Calculated properties

With r2SCAN+rVV10, we obtain for Hf(OMe)4 adsorbed on bare RuO2(110) (0.85 intact molecules per nm²) (remark: the slab's magnetism is unchecked; the slab's magnetism is probably much exaggerated) a net charge of the adsorbed species by Bader partitioning of 0.38 e, a change in surface work function due to the adsorbate of -0.30 eV and a magnitude of the net Hirshfeld spin moment on the adsorbate of 0.15 μ_B.
With PBEsol + transition-state theory with r2SCAN vibrations, we obtain for Al5Mo (space group R-3c) (Mo excess of 0.2 at.%) (remark: the same calculation in r2SCAN missed its lab check on diffusion in compounds; a lower path may exist) an activation energy for net-transport (non-tracer) diffusion of Mo in the basal plane at 300 °C of 2.11 eV, a base-10 logarithm of the in-plane (basal) diffusion coefficient of Mo for net transport rather than tracer motion, in cm²/s, at 100 °C of -32.4, a base-10 logarithm of the in-plane (basal) diffusion coefficient of Mo for net transport rather than tracer motion, in cm²/s, at 300 °C of -22.4 and a base-10 logarithm of the in-plane (basal) diffusion coefficient of Mo for net transport rather than tracer motion, in cm²/s, at 400 °C of -19.7.
Calculations on scandium substituting for aluminum at the 180-degree domain wall on (21-30) in wurtzite AlN (inversion domain boundary (IDB*) stepping via migration of its kinks, kink spacing 2½ cells, +4% biaxial strain normal to the polar axis, q = 0, 83 Å² of wall per defect) with HSE06 on r2SCAN+rVV10 geometries (remark: not checked against measurements) yield a ΔE‡ of the domain-wall step through the defect, easier direction of 0.502 eV, a ΔE‡ of the domain-wall step through the defect, harder direction of 0.508 eV, a largest overall uphill energy for the domain wall to get past the defect, easier of the two directions of 0.810 eV, an overall barrier to wall passage through the defect, higher-barrier direction of 0.851 eV and an activation energy for motion of an equal area of pristine domain wall of 0.654 eV.
Calculations on an amorphous Y2O3 layer deposited on amorphous SiO2 (interface no. 1) with TASK (remark: one small model of the interface; the same calculation in HSE06 missed its lab check) yield a height of the valence band edge of amorphous Y2O3 above that of amorphous SiO2 of 1.49 eV and a conduction band offset, E_C(a-SiO2) − E_C(a-Y2O3) of 1.48 eV.